r²SCAN ΔSCF on r²SCAN+rVV10 geometries predicts that a surface Ta atom (bonded to 5 N, and to Cl of the adsorbate; 0.5 Å below the adsorbate-free surface's top heavy atom; one of 3 alike) beside reacted GaCl3 (split into Cl2Ga (on Ta) and Cl (on Ta)) on clean c-TaN(100) with a distorted structure (surface concentration Γ = 0.65 nm⁻²) (remark: its lab check passed, but had no case like this; the thin slab distorts; the surface is metastable, as it has a lower form; the slab is probably too thin, so it may be 0.4 eV off; its calibration, in a metal, may not carry over; other products may be lower) has a Ta 4f7/2 BE (vs. EF, one-point calibration to experiment) of 24.04 eV.

r²SCAN ΔSCF on r²SCAN+rVV10 geometries gives a surface Ta atom (bonded to 10 Ta, and to 2 C and 2 O of the adsorbate; level with the adsorbate-free surface's top heavy atom; one of 2 alike) beside intact adsorbed Mo(CO)6 on pristine Ta(110) (surface concentration Γ = 0.81 nm⁻²) (remark: its lab check passed, but had no case like this) a Ta 4f7/2 BE (vs. EF, one-point calibration to experiment) of 22.41 eV, a tantalum 4f7/2 core-electron binding energy shift (ΔCEBE) from the same level in the substrate of 0.84 eV, a Ta 4f7/2 BE shift from the substrate line (initial-state part only) of 0.77 eV and a Ta 4f7/2 final-state shift vs. the substrate line of 0.07 eV.